{"formula": "TiSi2C3", "sg": "P3m1", "case": "under 10 GPa pressure", "xc": "PBEsol", "wavenumber of the lowest-lying optical phonon at the Brillouin zone centre (negative if imaginary) [cm-1]": 25.66}
{"formula": "In2Ba2O5", "sg": "P21/c", "case": "same cell size and shape as Ba2Bi2O5", "xc": "r2SCAN", "wavenumber of the lowest-lying optical phonon at the Brillouin zone centre (negative if imaginary) [cm-1]": -108.6}
{"formula": "ZnMgSi2As4", "sg": "Pc", "xc": "r2SCAN+D3(BJ)", "remark": "doubtful: it includes the strain energy of another functional's geometry", "mixing energy relative to MgSiAs2 and ZnSiAs2 in the Pna21 structure [meV per atom]": 9.688}
{"formula": "HfCu2Rb2S4", "sg": "C222", "case": "+1.5% [001] uniaxial strain", "xc": "PBEsol", "E(ε) − E(0) [meV per atom]": 1.180, "stress along the uniaxial loading direction (positive for tension) [GPa]": 1.073}